Q: What does PBEsol ΔSCF on r2SCAN+rVV10 geometries give for a surface Al atom (bonded to 6 Ru and 4 Al, and to W of the adsorbate; 0.1 Å below the adsorbate-free surface's top heavy atom; one of 2 alike) beside reacted WCl6 (split into Cl4W (on Al and Ru) and 2 × Cl (on Al and Ru)) on clean (110)-oriented RuAl surface (coverage 1.00 per nm²) (remark: its lab check passed, but had no case like this; its calibration, in a metal, may not carry over; other products may be lower)?
A: The Al 2p3/2 binding energy (referenced to the Fermi level, calibrated to one measured line) is 72.05 eV.

Task: estimate the HSE06 ΔSCF on r2SCAN+rVV10 geometries result for a surface Al atom (bonded to 3 N, and to O of the adsorbate; 0.1 Å above the adsorbate-free surface's top heavy atom) beside reacted iPrOH (split into C3H7O (on Al) and H (on N)) on bare AlN(10-10) (coverage 1.08 per nm²) (remark: its lab check passed, but had no case like this; its calibration, in a metal, may not carry over; other products may be lower).
Answer: BE(Al 2p3/2) relative to E_vac of the surface prior to adsorption (single-line experimental calibration) 77.78 eV